Calculated properties

Within MACE-MPA-0 (machine-learned potential), a Zr-for-Sn substitution (Zr_Sn) in ordered Sn₀.₅Si₀.₅O₂ (space group Cmmm, #65) (biaxial ε_∥ = +2% on (001) ≡ {001}_tet, doping level 1/4) is found to have a substitution energy of -4.63 eV.
A neutral Nb vacancy defect (Vac_Nb) in NbTi₂CN₂ (space group P3m1, #156) (24-atom simulation cell) was studied in PBEsol, where its density of states within about 0.4 eV of the Fermi level equals 0.343 states/eV per atom.
Within r2SCAN, the (10-10) surface plane of trinickel carbide (Ni₃C) (space group R-3c, #167) (3.9 Å thick film) is found to have a density of states within about 0.2 eV of the Fermi level of 1.007 states/eV per atom.
The (10-10) surface plane of lithium hexafluorohafnate (Li₂HfF₆) (space group P-31m, #162) (12.9 Å thick film) was studied in PBEsol, where its theoretical smallest direct gap equals 7.603 eV.
A neutral S-on-Te antisite (site 3 of 3) in Ga4Te3S (space group P3m1) (under -2% of biaxial strain in the (0001) plane, 32-atom cell) was studied in LDA+SOC, where its theoretical gap between filled and empty levels equals 0.131 eV.
Within PET-OMat-S (machine-learned potential), Ni₈Pt₂PdMnFe₄ (space group Fmm2, #42) is found to have a bulk modulus of 148 GPa.
Within SevenNet-0 (machine-learned potential), a Pb-for-Bi substitution (Pb_Bi) in Bi₂NdO₄Br (space group P4/mmm, #123) (1 out of 8) is found to have a substitution energy of 0.70 eV.
Within PBE+D3(BJ), the (001) surface of RbSO2F (space group P21/m) (13.6 Å film) is found to have a theoretical band gap of 4.09 eV.